Task: estimate the SevenNet-l3i5 (machine-learned potential) result for Ga$_4$Al$_3$InSb$_8$ [R3m, rhombohedral].
Answer: K$_0$ 34 GPa

Task: estimate the PBE result for ScInN$_2$ [P4/mmm, tetragonal].
Answer: K$_0$ 179 GPa

Q: What does PBE give for rock-salt scandium monocarbide [Fm-3m, cubic]?
A: The K$_0$ is 153 GPa.

Task: estimate the PBE result for WSiC$_2$ [P3m1, trigonal].
Answer: K$_0$ 223 GPa

Q: What does SevenNet-l3i5+D3(BJ) (machine-learned potential) give for Zn8S6SeTe [Cm]?
A: The K$_0$ is 69 GPa.

Task: estimate the PET-OMAD-S (machine-learned potential) result for In$_3$Ga$_2$P$_3$As$_2$ [Imm2, orthorhombic].
Answer: K$_0$ 64 GPa

Q: What does r2SCAN give for antiperovskite Ca$_3$GeN?
A: The K$_0$ is 61 GPa.

Task: estimate the MACE-MPA-0 (machine-learned potential) result for Li$_2$NbBiO$_6$ [R-3, rhombohedral].
Answer: K$_0$ 119 GPa